Q: What does ωB97X-D3(BJ) give for gaseous AlCl2(OiPr)⁻ (doublet, anion of: dichloro(isopropoxo)aluminium)?
A: The center–ligand internuclear distance R(Al–Cl) is 2.211 angstrom, the d(Al–O) is 1.745 angstrom, the θ_Cl-Al-Cl is 106 deg, the minimum Cl-Al-O angle is 107 deg and the max. bond angle Cl-Al-O is 110 deg.

Q: What does ωB97X-D3(BJ) give for the transition state of the gas-phase ligand exchange NbCl5 + Al(CH3)3 → Nb(CH3)Cl4 + Al(CH3)2Cl (singlet path, step 2 of 2)?
A: The aluminum–chlorine distance for the bond that the reaction forms is 2.17 angstrom and the Mayer bond order of the Al–Cl bond formed in the reaction is 0.86.

Q: What does ωB97X-D3(BJ) give for a ligand-transfer intermediate in the gas-phase reaction NbCl5 + AlH(CH3)2 → NbHCl4 + Al(CH3)2Cl (S = 0, new bonds formed and old bonds not yet broken)?
A: The aluminum–chlorine distance for the bond that the reaction forms is 2.25 angstrom and the Mayer bond order of the Al–Cl bond formed in the reaction is 0.66.

Q: What does ωB97X-D3(BJ) give for the product complex of the gas-phase ligand exchange MoO2Cl2 + Al(CH3)3 → MoO2(CH3)Cl + Al(CH3)2Cl (singlet)?
A: The aluminum–chlorine distance for the bond that the reaction forms is 2.26 angstrom and the Mayer bond order of the Al–Cl bond formed in the reaction is 0.64.

Task: estimate the ωB97X-D3(BJ) result for the activated complex through which CuCl and AlH(CH3)2 exchange ligands in the gas phase to form CuH and Al(CH3)2Cl (singlet channel, step 1 out of 2).
Answer: aluminum–chlorine distance for the bond that the reaction forms 2.33 angstrom and Mayer bond order of the Al–Cl bond formed in the reaction 0.58

Q: What does PBE0-D3(BJ) give for gaseous AlCl2(NEtMe)?
A: The Al-Cl bond distance, center to ligand is 2.085 angstrom, the Al-N bond distance, center to ligand is 1.752 angstrom, the q_IAO of the central Al is 1.08 e and the central-atom Al charge from Bader charge analysis is 2.40 e.

Q: What does ωB97X-D3(BJ) give for the reactant complex of the gas-phase protolysis AlCl3 + CH3OH → Al(CH3O)Cl2 + HCl (singlet)?
A: The r(Al–Cl) of the scissile bond is 2.10 angstrom, the MBO of the Al–Cl bond that breaks in the reaction is 1.16, the r(H–O) of the scissile bond is 0.97 angstrom, the MBO of the H–O bond that breaks in the reaction is 0.93, the aluminum–oxygen distance for the bond that the reaction forms is 1.91 angstrom and the Mayer bond order of the Al–O bond formed in the reaction is 0.57.

Q: What does ωB97X-D3(BJ) give for the reactant complex of the gas-phase ligand exchange SiHCl3 + Al(C2H5)3 → SiHCl2CH2CH3 + Al(C2H5)2Cl (singlet)?
A: The aluminum–chlorine distance for the bond that the reaction forms is 2.70 angstrom and the Mayer bond order of the Al–Cl bond formed in the reaction is 0.21.

Task: estimate the ωB97X-D3(BJ) result for the reactant complex of the gas-phase ligand exchange Ta(CH3)3Cl2 + AlH3 → TaH(CH3)3Cl + AlH2Cl (singlet).
Answer: aluminum–chlorine distance for the bond that the reaction forms 3.38 angstrom and Mayer bond order of the Al–Cl bond formed in the reaction 0.00

Task: estimate the ωB97X-D3(BJ) result for the product complex of the gas-phase ligand exchange RhCl3 + AlH3 → RhHCl2 + AlH2Cl (singlet).
Answer: aluminum–chlorine distance for the bond that the reaction forms 2.10 angstrom and Mayer bond order of the Al–Cl bond formed in the reaction 1.19

Q: What does ωB97X-D3(BJ) give for the post-reaction complex of the ligand exchange RhCl3 + AlI3 → RhCl2I + AlClI2 in the gas phase (calculated as a singlet)?
A: The aluminum–chlorine distance for the bond that the reaction forms is 2.15 angstrom and the Mayer bond order of the Al–Cl bond formed in the reaction is 0.91.

Task: estimate the ωB97X-D3(BJ) result for gaseous AlCl(OMe)⁺ (singlet, cation of: chloro(methoxo)aluminium).
Answer: d(Al–Cl) 1.998 angstrom, d(Al–O) 1.586 angstrom and θ_Cl-Al-O 180 deg

Q: What does ωB97X-D3(BJ) give for a ligand-transfer intermediate in the gas-phase reaction IrCl(CO)3 + AlH(CH3)2 → IrH(CO)3 + Al(CH3)2Cl (off-path singlet with both the original and the newly formed bonds)?
A: The aluminum–chlorine distance for the bond that the reaction forms is 2.21 angstrom and the Mayer bond order of the Al–Cl bond formed in the reaction is 0.88.

Q: What does PBE0-D3(BJ) give for gaseous AlCl2(OH)?
A: The Al-Cl bond distance, center to ligand is 2.069 angstrom, the Al-O bond distance, center to ligand is 1.676 angstrom, the q_IAO of the central Al is 1.22 e and the central-atom Al charge from Bader charge analysis is 2.45 e.

Q: What does PBE0-D3(BJ) give for gaseous Al(hfac)Cl2 (hfac: hexafluoroacetylacetonate)?
A: The Al–Cl distance, centre to ligand is 2.084 angstrom, the Al–O distance, centre to ligand is 1.824 angstrom, the q_IAO(Al) of the central atom is 1.17 e and the central-atom Al net charge from Bader charge analysis is 2.49 e.

Q: What does ωB97X-D3(BJ) give for the reactant complex (RC) for AlCl3 + (CH3)3CNH2 → Al((CH3)3CNH)Cl2 + HCl (protolysis, gas phase) (calculated as a singlet)?
A: The r(Al–Cl) of the scissile bond is 2.12 angstrom, the MBO of the Al–Cl bond that breaks in the reaction is 1.13, the r(H–N) of the scissile bond is 1.02 angstrom, the MBO of the H–N bond that breaks in the reaction is 0.94, the aluminum–nitrogen distance for the bond that the reaction forms is 1.99 angstrom and the Mayer bond order of the Al–N bond formed in the reaction is 0.64.

Q: What does ωB97X-D3(BJ) give for the reactant complex of the gas-phase ligand exchange SiHCl3 + Al(N(CH3)2)3 → SiHCl2N(CH3)2 + Al(N(CH3)2)2Cl (calculated as a singlet)?
A: The aluminum–chlorine distance for the bond that the reaction forms is 3.66 angstrom and the Mayer bond order of the Al–Cl bond formed in the reaction is 0.03.

Task: estimate the ωB97X-D3(BJ) result for the pre-reaction complex of the gas-phase ligand exchange MoOCl3 + AlI3 → MoOCl2I + AlClI2 (spin multiplicity 2).
Answer: aluminum–chlorine distance for the bond that the reaction forms 4.37 angstrom and Mayer bond order of the Al–Cl bond formed in the reaction 0.00

Q: What does ωB97X-D3(BJ) give for the protonolysis reaction Al(CH3)2Cl(g) + HCl(g) → Al(CH3)Cl2(g) + CH4(g)?
A: The length of the newly formed Al–Cl bond in the first product is 2.09 angstrom, the MBO of the newly formed Al–Cl bond in product 1 is 1.21, the partial atomic charge (Hirshfeld) on Al in product 1 is 0.56 e, the new H–C bond length in the second product is 1.10 angstrom and the H-C Mayer BO (bond formed, product 2) is 1.00.

Q: What does ωB97X-D3(BJ) give for the gas-phase ligand exchange AlF3 + Al(CH3)2Cl → AlClF2 + Al(CH3)2F?
A: The length of the newly formed Al–Cl bond in the first product is 2.06 angstrom, the MBO of the newly formed Al–Cl bond in product 1 is 1.27, the partial atomic charge (Hirshfeld) on Al in product 1 is 0.75 e, the new Al–F bond length in the second product is 1.67 angstrom, the Al-F Mayer BO (bond formed, product 2) is 1.06 and the Hirshfeld charge on Al in the second product is 0.65 e.

Task: estimate the ωB97X-D3(BJ) result for the product complex of the gas-phase ligand exchange MoO2Cl2 + Al(N(CH3)2)3 → MoO2(N(CH3)2)Cl + Al(N(CH3)2)2Cl (calculated as a singlet).
Answer: aluminum–chlorine distance for the bond that the reaction forms 2.14 angstrom and Mayer bond order of the Al–Cl bond formed in the reaction 1.08

Task: estimate the ωB97X-D3(BJ) result for the exchange reaction AlF3(g) + TiCl4(g) → AlClF2(g) + TiCl3F(g).
Answer: length of the newly formed Al–Cl bond in the first product 2.06 angstrom, MBO of the newly formed Al–Cl bond in product 1 1.27, partial atomic charge (Hirshfeld) on Al in product 1 0.75 e, new Ti–F bond length in the second product 1.73 angstrom, Ti-F Mayer BO (bond formed, product 2) 1.03 and Hirshfeld charge on Ti in the second product 0.52 e

Q: What does ωB97X-D3(BJ) give for an intermediate of the gas-phase ligand exchange MoCl4 + Al(N(CH3)2)3 → Mo(N(CH3)2)Cl3 + Al(N(CH3)2)2Cl (triplet state, old and new bonds both present)?
A: The aluminum–chlorine distance for the bond that the reaction forms is 2.24 angstrom and the Mayer bond order of the Al–Cl bond formed in the reaction is 0.82.

Q: What does ωB97X-D3(BJ) give for the post-reaction complex of the ligand exchange IrCl3 + AlH3 → IrHCl2 + AlH2Cl in the gas phase (spin multiplicity 3)?
A: The aluminum–chlorine distance for the bond that the reaction forms is 2.09 angstrom and the Mayer bond order of the Al–Cl bond formed in the reaction is 1.19.